Calculated properties

At the r2SCAN level, Sc4GeTe3 in Cmmm shows an incompressibility of 69 GPa.

At the r2SCAN level, Li2MgGeS4 in #82 shows an elastic shear modulus of 19 GPa and an E-modulus of 49 GPa.

According to r2SCAN, a (11-1) slab of HfNb5C4 in #12 has a work function of 3.4 eV.

According to r2SCAN, SrPd5 in #191 has a line resistivity at 8 nm linewidth and 300 K (square cross-section, r2SCAN with any spin-orbit coupling correction) of 23.4 uOhm cm, a Drude transport lifetime τtr at T = 300 K of 10.9 fs, a phonon contribution to the resistivity at 77 K from Ziman's formula with the r2SCAN functional and any spin-orbit coupling (SOC) correction of 4.13 uOhm cm, an intraband plasma energy at the r2SCAN level of 4.67 eV, a temperature coefficient of the phonon-limited resistivity at 300 K (r2SCAN, with any spin-orbit correction) of 0.347 % per K and a resistivity anisotropy ρ_max/ρ_min (r2SCAN, with any spin-orbit correction) of 1.31.

According to AMSET without the carriers' screening of phonons (r²SCAN's bands fitted to HSE06's, with spin-orbit coupling), AcAs in #225 has a p-type carrier mobility at 600 K computed with AMSET of 39 cm²/(V s), an AMSET-calculated p-type power factor maximized over carrier concentration at 600 K of 26.5 μW/(cm K²), a p-type Seebeck coefficient S (10¹⁹ cm⁻³, 600 K, AMSET) of 278 μV/K, a p-type zT_max at 600 K for an assumed κ_lat of 0.66, a μh (AMSET, 600 K, second-best axis) of 39 cm²/(V s) and a polar optical phonon scattering rate of holes in the pure crystal at 600 K of 133.5 per ps.

At the r2SCAN level, PrRhIn in P-62m shows a formation energy of -0.8 eV per atom.

According to r2SCAN, LiCoSbO4 in Imma has a formation energy of -1.6 eV per atom.

According to PBEsol, chalcopyrite zinc silicon arsenide (temperature: 300) has a phonon contribution to the thermal conductivity along c at 300 K (Peierls–Boltzmann equation, GGA-PBEsol) of 17.53 W/(m K). When it is measured, the thermal conductivity is 0.14 W/(cm K) (300 K).

According to r²SCAN+U, a (100) slab of NaCaMgFeSi4O12 in #5 has an E_surf of 1.6 J/m2.

According to r²SCAN+rVV10, CsDyZnTe3 in Cmcm (remark: 4f levels left out) has a theoretical energy band gap of 1.7 eV. Measurements on it find a band gap of 2.12 eV (approximate value).

At the r2SCAN level, Mg3ZnSe4 in I-42m shows a net spin moment of 0.0 Bohr magnetons per atom.

At the r2SCAN level, YIrGe in #62 shows a formation energy of -1.0 eV per atom.

According to r2SCAN, AcMgPb in I4/mmm (remark: the magnetic order is undecided) has a net spin moment of 0.1 Bohr magnetons per atom.

At the r2SCAN level, NiAuF6 in #2 shows a net spin moment of 0.1 Bohr magnetons per atom.

At the r2SCAN level, MgW3N4 in #221 shows a largest site-resolved magnetic moment of 0.22 μ_B, a saturation magnetic polarisation Js of 0.00 T, an absolute spin polarisation at the Fermi level of 0.00 % and an energy of the lowest non-ferromagnetic order relative to the ferromagnetic state of -5 meV per magnetic atom.

According to r2SCAN, a (100) slab of Li3YMg4 in #229 has an E_surf of 0.6 J/m2.

According to r²SCAN with the coupling to phonons, Ti4GeSi7 in #24 has a r2SCAN Sommerfeld coefficient of 13.52 mJ/(mol K²).

At the r2SCAN level, Cu2B2TeS3 in C2 shows a net spin moment of 0.0 Bohr magnetons per atom.

At the r²SCAN+rVV10 level, BiSb2S3 in P-3m1 (remark: only rough, in a semimetal) shows a ratio of the second-largest to the largest principal plasma energy of 1.

According to r2SCAN, Tm4NiHg in #216 has a formation energy of -0.4 eV per atom.

According to r2SCAN, a (001) slab of SrPd3O6 in #65 has an E_surf of 1.1 J/m2.

At the r2SCAN level, the (100) surface of TiCu3 in Pmmn shows a work function of 4.6 eV.

According to r²SCAN, with independent particles, Y3ZrN4 in #65 has an Im(ñ) of the film at 365 nm of 1.01 and a refractive index n of the film at 365 nm of 2.61.

At the r2SCAN level, Sr4Os6O19 in #197 shows a formation energy of -1.8 eV per atom.

At the r2SCAN level, Dy6In2C in #225 shows an incompressibility of 62 GPa.

According to r2SCAN, Ba2ZnN2 in #139 has a r2SCAN-BTE phonon thermal conductivity at 300 K, maximised over all directions of 3.24 W/(m K).

At the r2SCAN level, ThNiGe3 in #10 shows a mass density of 8.92 g/cm³, an energy above the convex hull of competing phases of 25 meV/atom, a cohesive energy (E_coh) of 5.01 eV per atom and a density of states at the Fermi energy of 0.31 per eV per atom.

According to r2SCAN, a (103) slab of MgHgSnSiP4 in #82 has an E_surf of 0.8 J/m2.

At the r2SCAN level, GdTl3 in #221 shows an incompressibility of 53 GPa.

At the Boltzmann equation in r²SCAN+rVV10, with Si's mass set to 72.6 level, CrSiS3 in #148 (temperature: 300, mass of: Si, mass: 72.6) shows a mean relative phonon linewidth at 300 K (BTE, r2SCAN, one element's mass changed) of 0.50 %, a share of κ_lat due to interband phonon tunnelling at 300 K (r2SCAN, Boltzmann equation, mass substitution on one element) of 0.00 %, a four-phonon contribution to the total scattering rate of heat-carrying phonons at 300 K with one element's mass modified (BTE, r2SCAN) of 3.0 % and a mean free path above which phonons carry half of the heat at 300 K (Boltzmann transport equation, r²SCAN, altered mass for one element) of 159.4 nm.

At the r2SCAN level, dolomite-type SrSn(BO3)2 shows a mass density of 4.51 g/cm³, an energy above the convex hull of competing phases of -17 meV/atom and a cohesive energy (E_coh) of 6.07 eV per atom.

At the Boltzmann equation in PET-MAD, on a structure that the potential relaxed and DFT didn't level, Y2GaSe in #63 (temperature: 300, grain: 20) (remark: without scattering by electrons; metallic, and in good metals electrons carry most of the heat; the lattice part leaves out scattering by electrons, so may be too high) shows a MLIP-BTE ⟨κ_lat⟩ at 300 K of 8.70 W/(m K), a lattice thermal conductivity along the most conductive direction at 300 K from the Boltzmann transport equation with a machine-learned potential of 10.96 W/(m K), a κL along the lowest-κ direction at 300 K (MLIP, BTE) of 4.21 W/(m K), a κL anisotropy (max/min) at 300 K from the phonon BTE with an ML potential of 2.60, a mean lattice contribution to the thermal conductivity at 300 K with all elements monoisotopic (Boltzmann equation, machine-learnt potential) of 8.91 W/(m K) and a κ_lat (a axis, 300 K, MLIP-BTE) of 10.91 W/(m K).